First-principles data

* 8H-SiC, -1.5% axial strain in the [0001] direction: DD-r2SCANH calculated smallest direct gap 4.184 eV [measured: unstrained SiC (3C, F-43m): smallest direct gap 6.0 eV (298 K)]